Computed values

r2SCAN+rVV10 predicts that KNa2AuO2 (space group Pnnm) has a net magnetic moment μ of 0.00 μB per atom.
DFT-PBE predicts that Ti3Si4Sb2 (space group Cmcm) has a mass density of 5.48 g cm⁻³, a ΔE vs. competing phases of 24 meV per atom, a cohesion energy of 4.89 eV/atom and a DOS at the Fermi level of 0.36 per eV per atom.
r2SCAN+rVV10 predicts that NaCuFe2Se4 (space group Cm) has a maximal altermagnetic spin-splitting energy of 0.28 eV, a mean altermagnetic band splitting of 0.075 eV and an energy gain of the most stable altermagnetic configuration over the lowest non-altermagnetic one of 0.3 meV per magnetic atom.
DFT-r2SCAN gives Mg(BrO3)2 (magnesium bromate) (space group Fdd2) a V/N of 12.9 Å3/atom.